Calculated properties

1. MgFe2O4 (Cmcm): r²SCAN+U 1D u_rms(Mg) at 298 K 0.104 Å, 1D u_rms(Fe) at 298 K 0.066 Å, 1D u_rms(O) at 298 K 0.073 Å
2. melilite-type Eu2MnSi2O7: r²SCAN+U 1D u_rms(Eu) at 298 K 0.095 Å, 1D u_rms(Mn) at 298 K 0.090 Å, 1D u_rms(Si) at 298 K 0.078 Å, 1D u_rms(O) at 298 K 0.106 Å
3. NbPtGa (F-43m): r²SCAN 1D u_rms(Nb) at 298 K 0.058 Å, 1D u_rms(Pt) at 298 K 0.059 Å, 1D u_rms(Ga) at 298 K 0.071 Å
4. SrMgNiF6 (P-31c): r²SCAN+U 1D u_rms(Sr) at 298 K 0.094 Å, 1D u_rms(Mg) at 298 K 0.093 Å, 1D u_rms(Ni) at 298 K 0.089 Å, 1D u_rms(F) at 298 K 0.119 Å
5. LaScTe3 (Pnma): r²SCAN+rVV10 1D u_rms(La) at 298 K 0.116 Å, 1D u_rms(Sc) at 298 K 0.102 Å, 1D u_rms(Te) at 298 K 0.109 Å
6. LaYO2(CN2) (P3m1): r²SCAN 1D u_rms(La) at 298 K 0.075 Å, 1D u_rms(Y) at 298 K 0.076 Å, 1D u_rms(C) at 298 K 0.091 Å, 1D u_rms(O) at 298 K 0.087 Å, 1D u_rms(N) at 298 K 0.109 Å
7. scheelite SrWO4: r²SCAN 1D u_rms(Sr) at 298 K 0.085 Å, 1D u_rms(W) at 298 K 0.079 Å, 1D u_rms(O) at 298 K 0.103 Å
8. Sr2CrO4Cl (Pbcm): r²SCAN+U 1D u_rms(Sr) at 298 K 0.092 Å, 1D u_rms(Cr) at 298 K 0.076 Å, 1D u_rms(Cl) at 298 K 0.139 Å, 1D u_rms(O) at 298 K 0.098 Å
9. Sr6Mn5O15 (R32): r²SCAN+U 1D u_rms(Sr) at 298 K 0.089 Å, 1D u_rms(Mn) at 298 K 0.069 Å, 1D u_rms(O) at 298 K 0.093 Å
10. Mn2As (P4/nmm): r²SCAN 1D u_rms(Mn) at 298 K 0.099 Å, 1D u_rms(As) at 298 K 0.085 Å
11. MgNi2O4 (I41/a): r²SCAN+U 1D u_rms(Mg) at 298 K 0.071 Å, 1D u_rms(Ni) at 298 K 0.059 Å, 1D u_rms(O) at 298 K 0.072 Å
12. Ba3Nb2VO9 (P-3m1): r²SCAN+U 1D u_rms(Ba) at 298 K 0.075 Å, 1D u_rms(Nb) at 298 K 0.054 Å, 1D u_rms(V) at 298 K 0.057 Å, 1D u_rms(O) at 298 K 0.079 Å
13. pyrochlore Lu2Ru2O7: r²SCAN 1D u_rms(Lu) at 298 K 0.075 Å, 1D u_rms(Ru) at 298 K 0.051 Å, 1D u_rms(O) at 298 K 0.073 Å
14. ZnAlVO4 (Imma): r²SCAN+U 1D u_rms(Zn) at 298 K 0.069 Å, 1D u_rms(Al) at 298 K 0.061 Å, 1D u_rms(V) at 298 K 0.058 Å, 1D u_rms(O) at 298 K 0.067 Å
15. LaFeN2 (P3121): r²SCAN 1D u_rms(La) at 298 K 0.073 Å, 1D u_rms(Fe) at 298 K 0.064 Å, 1D u_rms(N) at 298 K 0.086 Å
16. SrCaZnBi2 (Cmc21): r²SCAN+rVV10 1D u_rms(Sr) at 298 K 0.131 Å, 1D u_rms(Ca) at 298 K 0.111 Å, 1D u_rms(Zn) at 298 K 0.125 Å, 1D u_rms(Bi) at 298 K 0.106 Å